Calculated properties

B1 rubidium hydride, biaxially strained by -1% in the (001) plane; PBEsol; mean electron mass 0.45 m_e
dyscrasite (Ag$_{3}$Sb) in Pmm2, +3% shear deformation between [001] and [010]; LDA; density of states within about 0.2 eV of the Fermi level 0.271 states/eV per atom; mean Fermi velocity 9.820 10⁵ m/s; energy relative to the unstrained cell 1.644 meV/atom; shear stress 0.958 GPa
CsS$_{2}$O$_{6}$ in R$\bar{3}$m; r2SCAN+D4; lowest optical phonon at the zone centre (negative if imaginary) -513.9 cm⁻¹
SnSi$_{2}$O$_{6}$ in C2, biaxially strained by +1.2% in the (010) plane; PBE; lattice constant a 9.468 Å; lattice constant b 4.945 Å; lattice constant c 5.831 Å; density 3.295 g/cm³; mean distance to the nearest neighbour 1.677 Å; shortest distance from Si to its first shell of neighbours 1.640 Å